First-principles data

compound; symmetry; system; functional; remark; result
adsorbed CHNC(CH3)NC on Ni(111); -; -; r2SCAN+rVV10//rev-vdW-DF2; the same calculation in rev-vdW-DF2 missed its lab check; formation energy referenced to gas-phase CH4, NH3 and H2 5.99 eV
reaction Si2H6* → 2 SiH3* on Si-terminated CoSi2(111) precovered with 3.6 CO per nm²; -; 1.12 nm² surface supercell; RPBE//rev-vdW-DF2; the reactant is unbound in this method, so this means little; reaction barrier measured from the adsorbed reactant 1.50 eV
a free-standing (101) film of 8 cation layers cut from polar orthorhombic (Pca21) ZrO2; -; polar axis c, at +3% biaxial strain, bare; LDA on r2SCAN+rVV10 geometries; "not checked against measurements; includes the effect of the field from its faces' net charge; it may have no barrier to the lower form; only metastable"; "slab excess energy over the equally strained bulk, divided by the combined area of both faces 1.691 J/m²; energy with respect to strain-free monoclinic bulk (P21/c) 658.9 meV per cation"
Cl at the Σ7 (0001) twist grain boundary in hcp Ru; -; one solute atom per 1.33 nm²; r2SCAN; only its sign was checked against measurements; "Rice-Wang strengthening energy per solute atom (positive = strengthening, negative = embrittling), solute left at its as-cleaved site -3.48 eV; change in work of separation per unit area (solute left in its as-cleaved position) -0.42 J/m²"
Al3Sc; Pm-3m; Zr on Sc's site at the superlattice intrinsic stacking fault on (111), with a shift of 1/3[-1-12]; PBEsol on r2SCAN geometries; not checked against measurements; "ΔE_seg (site adjacent to the fault plane, nearest position, negative = segregation favored) 0.086 eV; segregation energy at the lowest-energy site near the fault (negative = bound) 0.016 eV"
bare Mo(110); -; "reaction Mo(NtBu)2(NMe2)2 → Mo(NtBu)2(NMe2)* + NMe2* (Mo(NtBu)2(NMe2)2 = bis(tert-butylimido)bis(dimethylamido)molybdenum) at a full inhibitor layer of trimethoxy(propyl)silane (bound by Si(nPr)(OMe)3 → SiC5H13O2* + CH2O* + ½ H2; 2.0 per nm²), less one molecule per cell,, 1.54 nm² cell, gas at 10 Pa"; transition-state theory on r2SCAN+rVV10; "not checked against measurements; from a constrained structure, not a true saddle; the inhibitors move aside, over an unknown barrier; the top may be a constrained point on the way into the layer; with estimated vibrations"; "lg(r_net / s⁻¹) per site, competing pathways excluded, T = 150 °C -15.5; lg(r_net / s⁻¹) per site, competing pathways excluded, T = 250 °C -13.7; lg(r_net / s⁻¹) per site, competing pathways excluded, T = 350 °C -12.5"
the gas-phase dissociative ionization e⁻ + YCl → Y + Cl⁺ + 2 e⁻; -; -; r2SCAN-D4//ωB97X-D3(BJ); "not checked against measurements; an atom's spin-orbit lowering may be too small"; reaction threshold energy from thermochemistry at 0 K 18.01 eV
parallel two-layer stack with HfS2 (AbC) below and SnS2 (AbC) above; -; site order bottom to top, uppercase = anion, coherently strained layers; r2SCAN+rVV10; not checked against measurements; "vdW gap d_vdW (atomic plane to atomic plane) 3.040 angstrom; potential step ΔV (upper minus lower vacuum) -20.3 mV; wavenumber of the rigid-layer shear mode 17.3 cm⁻¹; interlayer breathing mode frequency in the rigid-layer approximation 32.0 cm⁻¹; electron transfer between the layers (positive when the upper layer gains electrons) 0.99 ×10¹² cm⁻²"
SiC; F-43m, cubic; substitutional Si on the C site at the (111) intrinsic stacking fault, q = 0; PBEsol on rescaled r2SCAN geometries (VASP); not checked against measurements; "ΔE_seg (site adjacent to the fault plane, nearest position, negative = segregation favored) -0.023 eV; segregation energy at the lowest-energy site near the fault (negative = bound) -0.025 eV"
(dimethylamino)silane on clean Pd(111); -; coverage 0.95 per nm², reacted: split into SiC2H7N (on Pd) and 2 × H (on Pd), 2 Si-H bonds opened; r2SCAN+rVV10; this method missed its lab check; adsorption energy with surface reaction, referenced to the gas-phase molecule (exothermic negative) -3.96 eV
amorphous InGaO_x (In/Ga = 3/1); -; "O atom (bonded to 2 In and 1 Ga; 3.28 Å from the defect) at an O vacancy (charge 0; the missing O was bonded to 4 In; nearest metals In at 1.8 Å, In at 2.2 Å, In at 2.3 Å, In at 2.4 Å and Ga at 3.6 Å)"; r2SCAN; "such values missed their lab check; a learned potential made the glass"; "¹⁷O quadrupolar coupling constant C_Q 4.56 MHz; EFG asymmetry parameter η 0.80"
amorphous gallium zinc oxide (1:5 Ga:Zn) with one O replaced by F; -; site: O, original coordination: 4 Zn (1.89, 1.94, 1.96, 2.19 Å); DD-PBE0; "a learned potential made the glass; not checked against measurements; one site in one model"; "energy change on filling the oxygen vacancy from ½F2 (charge 0 before and +1 after, Fermi level at the conduction band edge, negative if favourable) -3.29 eV; energy change on filling the oxygen vacancy from ½F2 (charge +2 before and +1 after, Fermi level at the conduction band edge, negative if favourable) -4.92 eV"
CH2NH on Ni-terminated δ-Ni2Si(100), axes b < a < c; -; -; r2SCAN+rVV10//rev-vdW-DF2; the same calculation in rev-vdW-DF2 missed its lab check on binding energies; "ΔG_ads (harmonic approximation, 200 °C, 10 Pa) -0.46 eV; ΔG_ads (harmonic approximation, 300 °C, 10 Pa) -0.19 eV; ΔG_ads (harmonic approximation, 400 °C, 10 Pa) 0.07 eV"
Σ7 (111) twist grain boundary in diamond-cubic C; -; -; PBEsol; not checked against measurements; grain boundary formation energy 3.168 J/m²
amorphous InGaO_x (In/Ga = 1/1); -; "O atom (bonded to 1 In and 2 Ga; 3.75 Å from the defect) at interstitial H (charge -1; as H on metal; nearest metals In at 1.9 Å, In at 2.0 Å, Ga at 2.6 Å, In at 2.9 Å and Ga at 3.4 Å)"; r2SCAN; "such values missed their lab check; a learned potential made the glass; usually not the lowest form at this charge; includes a lasting rearrangement of the glass"; "¹⁷O quadrupolar coupling constant C_Q 5.96 MHz; EFG asymmetry parameter η 0.35"
amorphous Si3N4 with 4.3 NH2 and 4.3 NH per nm²; -; reaction N-H* + Si3H8 → N-SiH(SiH3)2* + H2, 1.16 nm² cell; HSE06-D3(BJ)//r2SCAN+rVV10; "not checked against measurements; its edge-sharing tetrahedra may be unusually reactive; one patch of a glass that a learned potential made; the slab has a lower form"; "E(adsorbed products) − E(separated reactants) -0.94 eV; ΔE_rxn (separated reactants → separated products) -0.83 eV; energy required to desorb the gaseous product 0.11 eV"